Computed values

Calculations on an O vacancy (VO) in orthorhombic LiZn(CO3)(OH) [Pmn21] (2a (0, 0.53, 0.94)) with HSE06 hybrid DFT (remark: further charges may be stable) yield an ε(2+/0) − E_v of 1.94 eV and an E_c − ε(2+/0) of 3.98 eV.
With r2SCAN meta-GGA, we obtain for orthorhombic Ga5Cu2Sr(011) surface [Immm] (terminated by a half-occupied layer of Sr over Ga) a specific surface energy of 1.02 J m-2.
With r2SCAN meta-GGA, we obtain for the dilute limit of Cu doping in L10-ordered GaMn (remark: it replaces Mn) a solution energy referenced to the solute chemical potential at saturation of 0.25 eV and a volume change of -1.6 Å³ per solute atom.
With HSE06 hybrid DFT, we obtain for monoclinic BaMo2O16P4(010) surface [P21/c] (terminated by a half-occupied layer of O over a half-occupied layer of O, MoP, O, O, O, O, P, O, O, Ba, O, O, P, O, O, O, O, MoP, 2 O, 2 O and MoP, from the bulk band edges) an ionization potential of 7.84 eV.
Calculations on a Sr-on-Y antisite (SrY) in CaFe2O4-type strontium yttrium oxide (multiplicity 4, Wyckoff letter c, fractional position 0.08, 0.25, 0.39) with r²SCAN with HSE06 band edges (remark: further charges may be stable) yield a free-to-bound emission linewidth at room temperature (electron capture in charge state 0) of 0.60 eV.
Calculations on F incorporated on the O sublattice (FO) in orthorhombic Ag2NO3Br [Pnma] (multiplicity 4, Wyckoff letter c, fractional position 0.29, 0.25, 0.71) with HSE06 hybrid DFT (remark: further charges may be stable; By its imaginary polar vibration the perfect crystal would distort at 0 K, and these numbers are for the undistorted form) yield an ε(+/−) − E_v of 0.72 eV and an E_c − ε(+/−) of 2.40 eV.
Calculations on a chemically disordered alloy of MgxCu1−xO (x = 0.75) [Fm-3m] with r2SCAN meta-GGA yield an average Mg–O nearest-neighbor distance of 2.10 Å and an average Cu–O nearest-neighbor distance of 2.12 Å.
Calculations on monoclinic SnGa3Pt2Ca2(001) surface [Cm] (terminated by Ga over Pt) with r2SCAN meta-GGA yield a vacuum work function of 4.20 eV.
Calculations on monoclinic Al3Dy2Si2(010) surface [C2/m] (terminated by Al3Dy2Si2 over Al3Dy2Si2) with r2SCAN meta-GGA yield a vacuum work function of 3.93 eV.
Calculations on interstitial As in Ga27As26N [P1] with r²SCAN with HSE06 band edges yield an unpaired-electron count n_unp at a net charge of +1 of 0.00, an unpaired-electron count n_unp at a net charge of 0 of 1 and an unpaired-electron count n_unp at a net charge of -1 of 0.00.
With r2SCAN meta-GGA, we obtain for the (001) surface of Rh3Ga5 [P-1] (ending in half a plane of Ga over Rh) a vacuum work function of 4.30 eV.
Calculations on the (11-1) surface of InGa3N4 [Cm] (ending in Ga2N2 over InGaN2, from the bulk band edges) with r2SCAN meta-GGA yield an EA of 4.56 eV.